First-principles data

Within r2SCAN+rVV10, InMe3 adsorbed on α-quartz SiO2(0001) with 9.7 geminal silanols per nm² (non-dissociative adsorption, θ = 0.70 nm⁻²) is found to have a sum of the net atomic Bader charges over the adsorbate of 0.00 e and an adsorption-induced vacuum level shift of 0.01 eV.
Within r2SCAN+rVV10, ClF3 on the clean rutile SnO2(110) surface (non-dissociative adsorption, θ = 0.78 nm⁻²) (remark: at best metastable, as a reacted form is lower in r2SCAN+rVV10) is found to have a sum of the net atomic Bader charges over the adsorbate of 0.01 e and an adsorption-induced vacuum level shift of -0.73 eV.
W(NtBu)2(NMe2)2 adsorbed on bare Co(0001) (non-dissociative adsorption, θ = 0.68 nm⁻²) was studied in r2SCAN+rVV10 (remark: the program warned about an electronic state), where its sum of the net atomic Bader charges over the adsorbate equals -0.24 e, its Δφ upon adsorption equals -1.76 eV and its absolute Hirshfeld spin moment of the adsorbate equals 0.21 μ_B.
Within r2SCAN+rVV10, HNMe2 adsorbed on β-Si3N4(0001) with 6.0 NH2 and 6.0 NH per nm² (coverage 0.67 per nm², intact) is found to have a sum of the net atomic Bader charges over the adsorbate of 0.00 e and an adsorption-induced vacuum level shift of 0.03 eV.
Within rev-vdW-DF2, adsorbed CH2CNCH2 on Ni/Si-terminated NiSi(111) (remark: the surface itself rearranges) is found to have a Bader net charge Q_ads of -1.81 e, an adsorption-induced work function shift Δφ for a surface area of 1.16 nm² per adsorbate of -0.53 eV and a highest-frequency harmonic mode of the adsorbate of 3050 1/cm.
Within rev-vdW-DF2, O3 adsorbed on Ru(0001) precovered with 0.6 cymene per nm² (1.59 nm² cell, cymene: p-cymene) (remark: includes a transfer of charge that depends on the cell, and is probably overstated; an adsorbed state may be short-lived; only a state on top of the layer, and a chemisorbed one may have been missed; it may split as it lands) is found to have a Bader net charge Q_ads of -0.43 e, a work function shift upon adsorption of 0.98 eV and a highest-frequency harmonic mode of the adsorbate of 1048 1/cm.
Within rev-vdW-DF2, chain-C6 adsorbed on Si-terminated PtSi(011) (axes b < a < c) (chain-C6: a chain of bare carbon atoms) is found to have a Bader net charge Q_ads of -1.60 e, an adsorption-induced work function shift Δφ for a surface area of 1.58 nm² per adsorbate of 0.07 eV and a highest-frequency harmonic mode of the adsorbate of 2073 1/cm.
Al(CH3CH(CH2)CH3)(MeCp) adsorbed on Al/Sc-terminated Al3Sc(111) was studied in rev-vdW-DF2 (remark: some starts fell apart, so it may be short-lived), where its Bader net charge Q_ads equals -0.39 e, its adsorption-induced work function shift Δφ for a surface area of 2.03 nm² per adsorbate equals -0.36 eV and its highest-frequency harmonic mode of the adsorbate equals 3116 1/cm.
Within rev-vdW-DF2, CH3N adspecies on the Al termination of Al3Ta(110) is found to have a Bader net charge Q_ads of -1.53 e, an adsorption-induced work function shift Δφ for a surface area of 1.4 nm² per adsorbate of -0.14 eV and a highest-frequency harmonic mode of the adsorbate of 2942 1/cm.
the Al(CH3)3F/Mo(110) adsorption system was studied in rev-vdW-DF2 (remark: some starts fell apart, so it may be short-lived), where its Bader net charge Q_ads equals -0.71 e, its adsorption-induced work function shift Δφ for a surface area of 1.12 nm² per adsorbate equals -0.23 eV and its highest-frequency harmonic mode of the adsorbate equals 3001 1/cm.
Al(CH3)3 on CH3-precovered Rh(111) (7.0 CH3/nm²) (simulation cell of 1.01 nm² in the surface plane) was studied in rev-vdW-DF2, where its Bader net charge Q_ads equals -0.01 e, its work function shift upon adsorption equals 0.60 eV and its highest-frequency harmonic mode of the adsorbate equals 3002 1/cm.
Within rev-vdW-DF2, SiH2I adspecies on the Si termination of CoSi2(111) is found to have a Bader net charge Q_ads of -0.03 e, an adsorption-induced work function shift Δφ for a surface area of 1.12 nm² per adsorbate of 0.24 eV and a highest-frequency harmonic mode of the adsorbate of 2096 1/cm.